DFT results

SiMeCl3 adsorbed on bare Cu(111), adsorbed as the whole molecule, 1.14 per square nanometre / r2SCAN+rVV10 (remark: at best metastable, as a reacted form is lower in r2SCAN+rVV10) / surface distortion energy: 0.01 eV / deformation energy of the adsorbate: 0.00 eV / interaction energy between the deformed adsorbate and the deformed surface: -0.53 eV / nonlocal correlation contribution to the adsorption energy (dispersion): -0.39 eV